rutile tin(IV) oxide, gallium–nitrogen defect pair ($\mathrm{Ga_{Sn}}$–$\mathrm{N_{O}}$), charge -1, spin 1/2, about C2v symmetry, nucleus: Sn with 6 O at 2.04 to 2.07 Å, 4.76 Å from the atom with the most spin | DD-PBE0 on HSE06 geometries (remark: the isotropic part lacks core polarization) | Fermi contact term of the ¹¹⁹Sn hyperfine interaction 27.9 MHz | anisotropic ¹¹⁹Sn hyperfine coupling constant b (A∥ = a + 2b) 0.72 MHz